First-principles data

formula, space group, theory, result
Mg3HfCu8, P3m1, DFT (r2SCAN), interband ε2 (3 eV) 8.6; interband ε2 (5 eV) 6.2
Cu7P, Fm-3m, DFT (r2SCAN), interband ε2 (3 eV) 7.9; interband ε2 (5 eV) 6.2
In4Au2Sr3, C2/m, DFT (r2SCAN), interband ε2 (3 eV) 8.7; interband ε2 (5 eV) 4.7
Y4S3, C2/m, DFT (r2SCAN), interband ε2 (0.5 eV) 44; interband ε2 (0.75 eV) 39; interband ε2 (1 eV) 28; interband ε2 (1.25 eV) 25; interband ε2 (1.5 eV) 25; interband ε2 (2 eV) 13
GaTi2C, R-3m, DFT (r2SCAN), interband ε2 (3 eV) 17; interband ε2 (5 eV) 11
CoMn3Ta4, Pmmm, DFT (r2SCAN), interband ε2 (3 eV) 28; interband ε2 (5 eV) 16
Ti2N, R-3m, DFT (r2SCAN), interband ε2 (0.5 eV) 56; interband ε2 (0.75 eV) 51; interband ε2 (1 eV) 28; interband ε2 (1.25 eV) 24; interband ε2 (1.5 eV) 22; interband ε2 (2 eV) 18
Al7AgCa2, P-4m2, DFT (r2SCAN), interband ε2 (0.5 eV) 27; interband ε2 (0.75 eV) 41; interband ε2 (1 eV) 31; interband ε2 (1.25 eV) 26; interband ε2 (1.5 eV) 29; interband ε2 (2 eV) 29
NbTiZrHf, P4mm, DFT (r2SCAN), interband ε2 (0.5 eV) 69; interband ε2 (0.75 eV) 60; interband ε2 (1 eV) 55; interband ε2 (1.25 eV) 38; interband ε2 (1.5 eV) 29; interband ε2 (2 eV) 24
TaRuSi, P-62m, DFT (r2SCAN), interband ε2 (3 eV) 19; interband ε2 (5 eV) 9.4
V2WRh9, P4/mmm, DFT (r2SCAN), interband ε2 (3 eV) 24; interband ε2 (5 eV) 6.5
PdMgBaGe2, I-4m2, DFT (r2SCAN), interband ε2 (0.5 eV) 36; interband ε2 (0.75 eV) 26; interband ε2 (1 eV) 15; interband ε2 (1.25 eV) 8.7; interband ε2 (1.5 eV) 8.1; interband ε2 (2 eV) 14
RhNiCuS4, Imma, DFT (r2SCAN), interband ε2 (0.5 eV) 23; interband ε2 (0.75 eV) 18; interband ε2 (1 eV) 19; interband ε2 (1.25 eV) 19; interband ε2 (1.5 eV) 15; interband ε2 (2 eV) 12
TaRh2Ge, I4/mmm, DFT (r2SCAN), interband ε2 (3 eV) 23; interband ε2 (5 eV) 15
Al3NiHf3Ge2, P-62m, DFT (r2SCAN), interband ε2 (0.5 eV) 46; interband ε2 (0.75 eV) 36; interband ε2 (1 eV) 31; interband ε2 (1.25 eV) 28; interband ε2 (1.5 eV) 25; interband ε2 (2 eV) 24
Ru2MnAs, Fm-3m, DFT (r2SCAN), interband ε2 (0.5 eV) 21; interband ε2 (0.75 eV) 17; interband ε2 (1 eV) 23; interband ε2 (1.25 eV) 25; interband ε2 (1.5 eV) 27; interband ε2 (2 eV) 18